Calculated properties

- CsRhSe2 (space group R3m), (11-20) surface, 7.8 Å film: SCAN (remark: doubtful: it includes the strain energy of another functional's geometry) γ_surf 0.5 J m⁻²
- Nb2MoZn (space group P4/mmm): r2SCAN+SOC density of states within about 0.2 eV of the Fermi energy 0.453 states/eV per atom, mean carrier speed at the Fermi energy 4.289 10⁵ m/s
- Hf5Si3 (space group P63/mcm), rhodium substitutional on hafnium (Rh(Hf)) (15-fold site), site fraction 1/20: mBEEF density of states within about 0.4 eV of the Fermi energy 0.513 states/eV per atom
- Mn3Fe2Ge3 (space group P63/mcm): MACE-MPA-0 (machine-learned potential) elastic stiffness c44 52.25 GPa, Poisson's ratio νH in the Hill approximation 0.270, aggregate compressional wave velocity VP 4.814 km/s, transverse wave speed cT in a polycrystalline solid 2.702 km/s, Debye temperature from elastic constants 377.1 K
- Cu2CdGeS3Te (space group Cm): DFT-HSE06 volume per atom 22 Å3/atom
- CaTlSbCl6 (space group P312), (11-20) surface, 3.5 Å film: HSEsol E_vac − E_VBM 7.2 eV
- Mg12InSn3 (space group P4/mmm), neutral magnesium vacancy defect (Vac(Mg)) (site 5 of 5), 32-atom supercell, elemental reference states: r2SCAN+rVV10 (remark: doubtful: it includes the strain energy of another functional's geometry) defect formation energy 0.7 eV
- SrRu2O6 (space group P63/mcm): DFT-r2SCAN shear modulus (VRH average) 35.32 GPa, Hill-averaged Young's modulus 95.23 GPa, elastic stiffness c11 213.6 GPa, elastic stiffness c12 143.9 GPa, elastic stiffness c13 58.88 GPa, elastic stiffness c33 104.2 GPa